Crystal & Symmetry & System & Theory & Remark & Principal ¹⁷⁷Hf hyperfine value (smallest in size) [MHz] & Principal ¹⁷⁷Hf hyperfine value (middle in size) [MHz] & Principal ¹⁷⁷Hf hyperfine value (largest in size) [MHz] \\
\hline
o-HfO₂ & Pca2₁ & pair made of an aluminum atom occupying a hafnium lattice site and a nitrogen atom occupying an oxygen lattice site, charge +1, spin 1/2, on the O site with 3 Hf at a mean 2.10 Å, about C1 symmetry, nucleus: Hf with 7 O at 2.05 to 2.27 Å, 3.06 Å from the atom with the most spin & HSE & the electron may be partly the host's own; the isotropic part lacks core polarization & 24.3 & 24.5 & 31.0 \\